First-principles data

formula, system, functional, remark, q_min (most negative stable charge) [e]
baddeleyite-type HfO₂, complex of C at the O position and La at the Hf position, HSE, shallow levels aren't counted, -3